DFT results

Cd2ZnSe2S [Cmc21], Al on Zn's site by r²SCAN+rVV10 with HSE06 band edges => (+1/0) defect level above the top of the valence band 2.00 eV, (+1/0) defect level below the bottom of the conduction band 0.02 eV
YSbSe3 [P2_1/m, no. 11], N_Se center, site 2e at 0.1 0.25 0.66 by r²SCAN+rVV10 with HSE06 band edges => (0/-1) defect level above the top of the valence band 0.04 eV, (0/-1) defect level below the bottom of the conduction band 1.30 eV
monoclinic Ga2O3, Hf_Ga–S_O complex by HSE06 => (+3/+1) defect level above the top of the valence band 1.29 eV, (+3/+1) defect level below the bottom of the conduction band 2.89 eV
BeSeO3·H2O [P2_12_12_1, no. 19], S_O center, site 4a at 0.21 0.83 0.88 by DD-RSH-CAM => (+2/+1) defect level above the top of the valence band 2.08 eV, (+2/+1) defect level below the bottom of the conduction band 6.82 eV, (+1/0) defect level above the top of the valence band 2.31 eV, (+1/0) defect level below the bottom of the conduction band 6.59 eV, (0/-1) defect level above the top of the valence band 7.02 eV, (0/-1) defect level below the bottom of the conduction band 1.87 eV
MgAl2O4 spinel, Pr_Mg center by r²SCAN with HSE06 band edges (remark: further charges may be stable; 4f levels left out) => (+1/0) defect level above the top of the valence band 6.72 eV, (+1/0) defect level below the bottom of the conduction band 0.45 eV
wurtzite GaN [P63mc], Al on Ga's site next to Cd on Ga's site by HSE06 => (0/-1) defect level above the top of the valence band 0.47 eV, (0/-1) defect level below the bottom of the conduction band 2.73 eV
Zn2Sn2As3P [C2, no. 5], V_As center, site 2a at 0 0.77 0 by r²SCAN+rVV10 with HSE06 band edges (remark: further charges may be stable) => (0/-1) defect level above the top of the valence band 0.70 eV, (0/-1) defect level below the bottom of the conduction band 0.27 eV
ZnO [F-43m, no. 216], Cr_Zn center by r²SCAN with HSE06 band edges (remark: further charges may be stable) => (+2/+1) defect level above the top of the valence band 1.73 eV, (+2/+1) defect level below the bottom of the conduction band 0.67 eV